Calculated properties

PBEsol on HSE06 geometries predicts that N on O's site next to interstitial F in monoclinic ZrO2 in P21/c (charge -1, spin 1/2, on the O site with 3 Zr at a mean 2.09 Å, about C1 symmetry, nucleus: Zr with 6 O at 2.08 to 2.32 Å, 1 N at 2.12 Å and 1 F at 2.28 Å, 2.12 Å from the atom with the most spin) (remark: this charge is never the stable one; the isotropic part is numerically unsure by about 3 MHz; the isotropic part lacks core polarization) has a ⁹¹Zr isotropic hyperfine coupling constant of -6.63 MHz.
r²SCAN on HSE06 geometries predicts that C on O's site next to Ti on Hf's site in HfZrO4 in Pc (polar orthorhombic phase, Hf and Zr in alternate (001) planes, charge -1, spin 1/2, on the O site with 2 Hf and 1 Zr at a mean 2.11 Å, about C1 symmetry, nucleus: Zr with 6 O at 2.03 to 2.32 Å and 1 C at 2.27 Å, 2.27 Å from the atom with the most spin) (remark: hardly checked against measurements for such a metal; this charge is never the stable one; the isotropic part is numerically unsure by about 3 MHz; the isotropic part lacks core polarization; in a test radical the isotropic part was over 25% off the all-electron value) has a ⁹¹Zr isotropic hyperfine coupling constant of 1.35 MHz.